DFT results

[r²SCAN] Ba2IrCuAl4 in Amm2, -2.4% biaxial strain in the (100) plane: longest distance from Ir to its first shell of neighbours = 2.565 Å, strain normal to the (100) plane = 1.611 %
[GGA-PBEsol] Co4 Ir2 Mo1 W1 in Amm2, (001) plane strained biaxially by +0.5%: longest distance from Ir to its first shell of neighbours = 2.712 Å, strain normal to the (001) plane = -0.369 %
[GGA-PBEsol] Fe5 Ir1 in Cmmm, pressure: 2.5 GPa: longest distance from Ir to its first shell of neighbours = 2.493 Å, change in volume = -1.171 %
[r²SCAN] Ir2 La1 Y1 Zn1 in Pmmn: longest distance from Ir to its first shell of neighbours = 3.096 Å
[r²SCAN] Ir1 Ti1 Zr1 in Imma, (001) plane strained biaxially by +0.5%: longest distance from Ir to its first shell of neighbours = 3.179 Å, strain normal to the (001) plane = -0.486 %
[GGA-PBEsol] Ge2 Ir1 Mn2 Sc3 Sn1 in Amm2, +1.5% uniaxial strain parallel to [010]: longest distance from Ir to its first shell of neighbours = 2.810 Å, mean transverse strain = -0.377 %
[r²SCAN] Ca2 Ga1 Ir1 O6 in C2/m, (010) plane strained biaxially by +1.5%: longest distance from Ir to its first shell of neighbours = 2.004 Å, strain normal to the (010) plane = -1.393 %
[r²SCAN] Ir1 V5 in Cmmm: longest distance from Ir to its first shell of neighbours = 2.610 Å
[r²SCAN] Ir1 Mo1 in Pnma: longest distance from Ir to its first shell of neighbours = 2.816 Å
[r²SCAN] Ir2 Te2 Y7 in Imm2, (010) plane strained biaxially by +1%: longest distance from Ir to its first shell of neighbours = 3.119 Å, strain normal to the (010) plane = -0.881 %
[r²SCAN] MnP-type IrSi in Pnma, +1.5% uniaxial strain along [010]: longest distance from Ir to its first shell of neighbours = 2.564 Å, mean transverse strain = -0.480 %
[r²SCAN] Sr2IrPtGa4 in Amm2, +0.75% biaxial strain in the (001) plane: longest distance from Ir to its first shell of neighbours = 2.570 Å, strain normal to the (001) plane = -0.625 %